[r2SCAN with HSE06 band edges] Zr2ON2 (P1), Zr vacancy, site 1a at 0.79 0.32 0.04, in the growth that favours it most (remark: further charges may be stable): formation energy with Fermi level at valence band top (charge -3) = 11.24 eV, formation energy with Fermi level at valence band top (charge -4) = 12.36 eV
[r2SCAN with HSE06 band edges] Cs3IO5 (Cmcm), Cl on O's site, site 8g at 0.19 0.75 0.25, in equilibrium with the phases into which the crystal would decompose: formation energy with Fermi level at valence band top (charge +1) = 0.87 eV, formation energy with Fermi level at valence band top (charge 0) = 2.35 eV, formation energy with Fermi level at valence band top (charge -1) = 4.79 eV
[r2SCAN with HSE06 band edges] B3 MgS, substitutional scandium impurity at the magnesium site, in the growth that favours it most (remark: further charges may be stable): formation energy with Fermi level at valence band top (charge +1) = -2.21 eV
[r2SCAN with HSE06 band edges] Mg3As2 (Ia-3), Zn on Mg's site, in the growth that favours it most: formation energy with Fermi level at valence band top (charge +2) = 0.77 eV, formation energy with Fermi level at valence band top (charge 0) = 0.21 eV, formation energy with Fermi level at valence band top (charge -2) = 5.06 eV
[r2SCAN+rVV10 with HSE06 band edges] Te2Se (P63mc), interstitial H, in the growth that favours it most (remark: further charges may be stable): formation energy with Fermi level at valence band top (charge +1) = 0.65 eV, formation energy with Fermi level at valence band top (charge -1) = 2.21 eV
[r2SCAN+rVV10 with HSE06 band edges] triclinic C₁₂H₁₂CdCl₂N₂O₂ (No. 2), nitrogen-site vacancy, in equilibrium with the phases into which the crystal would decompose: formation energy with Fermi level at valence band top (charge +1) = -0.73 eV, formation energy with Fermi level at valence band top (charge 0) = 1.08 eV, formation energy with Fermi level at valence band top (charge -1) = 5.26 eV
[r2SCAN with HSE06 band edges] orthorhombic Ag₂BiO₃ (No. 34), oxygen-site vacancy, site 4c at 0.11 0.71 0.51, in equilibrium with the phases into which the crystal would decompose (remark: further charges may be stable): formation energy with Fermi level at valence band top (charge 0) = 0.61 eV, formation energy with Fermi level at valence band top (charge -2) = 2.75 eV
[r2SCAN+rVV10 with HSE06 band edges] monoclinic Cd₃Te₂Se (No. 9), substitutional vanadium impurity at the cadmium site, site 4a at 0 0.08 0, in the growth that favours it most: formation energy with Fermi level at valence band top (charge +1) = 0.47 eV, formation energy with Fermi level at valence band top (charge 0) = 1.38 eV, formation energy with Fermi level at valence band top (charge -1) = 3.72 eV
[r2SCAN with HSE06 band edges] triclinic Hf₃TiO₈ (No. 2), substitutional chlorine impurity at the oxygen site, site 2i at 0.43 0.66 0.92, in the growth that favours it most (remark: further charges may be stable): formation energy with Fermi level at valence band top (charge +1) = -0.90 eV, formation energy with Fermi level at valence band top (charge 0) = 2.78 eV
[r2SCAN with HSE06 band edges] olivine-type Mg₂GeS₄, germanium-site vacancy, in the growth that favours it most (remark: further charges may be stable): formation energy with Fermi level at valence band top (charge -3) = 10.03 eV, formation energy with Fermi level at valence band top (charge -4) = 13.10 eV
[r2SCAN+rVV10 with HSE06 band edges] monoclinic Sr₅SeS₄ (No. 12), substitutional fluorine impurity at the selenium site, in the growth that favours it most (remark: further charges may be stable): formation energy with Fermi level at valence band top (charge +1) = -1.98 eV, formation energy with Fermi level at valence band top (charge 0) = 1.25 eV
[r2SCAN+rVV10 with HSE06 band edges] monoclinic LaAs₂ (No. 14), substitutional selenium impurity at the arsenic site, site 4e at 0.46 0.15 0.67, in the growth that favours it most: formation energy with Fermi level at valence band top (charge +1) = 0.78 eV, formation energy with Fermi level at valence band top (charge 0) = 0.88 eV, formation energy with Fermi level at valence band top (charge -1) = 1.01 eV